DFT results

At the DFT-r2SCAN level, FeGa2Ti6O6 [C2/m] shows a shear modulus of 87 GPa and a Young's modulus of 223 GPa.
At the DFT-r2SCAN level, Y4Fe3CoB4 [Pmm2] shows a shear modulus of 50 GPa and a Young's modulus of 130 GPa.
According to r2SCAN+U, SrNi3O6 [C2/m] has a shear modulus of 51 GPa and a Young's modulus of 133 GPa.
According to DFT-r2SCAN, Zr2Co3RhIn2 [Pn-3m] has a shear modulus of 78 GPa and a Young's modulus of 199 GPa.
At the DFT-r2SCAN level, B2O3 [Cc] shows a shear modulus of 170 GPa and a Young's modulus of 392 GPa. Experiment gives B2O3 (amorphous) a shear modulus of 6.9 GPa and a Young's modulus of 17.4 GPa (293 K).
At the DFT-r2SCAN level, Be6SiC4 [R3m] shows a shear modulus of 184 GPa and a Young's modulus of 418 GPa.
At the DFT-r2SCAN level, hexagonal Pd2Si shows a shear modulus of 53.3 GPa and a Young's modulus of 146 GPa.
At the DFT-r2SCAN level, ScNb3Mn4Be4 [Pmm2] shows a shear modulus of 79 GPa and a Young's modulus of 192 GPa.
According to DFT-r2SCAN, CrFeAl2 [Fm-3m] has a shear modulus of 96 GPa and a Young's modulus of 230 GPa.
According to DFT-PBEsol, ReN2 [P21/c] has a shear modulus of 265 GPa and a Young's modulus of 655 GPa.
According to DFT-r2SCAN, YFeO3 [R3c] has a shear modulus of 68 GPa and a Young's modulus of 178 GPa.
According to DFT-r2SCAN, NbBe12 [I4/mmm] has a shear modulus of 148 GPa and a Young's modulus of 327 GPa. Measurements on it find a shear modulus of 85.8 GPa (D2b, highly anisotropic compound) and a Young's modulus of 220 GPa (D2b, highly anisotropic compound).